formula & system & theory & remark & transition level (+/-) below Ec [eV] \\
\hline
F on O's site in amorphous InGaZnO4 & at an O site originally bonded to Zn at 1.97 Å, In at 2.06 Å, In at 2.20 Å, In at 2.21 Å & r²SCAN & a learned potential made the glass; not checked against measurements; one site in one model; the ion has left its site, so it's more like an interstitial near a neutral vacancy & -0.22 \\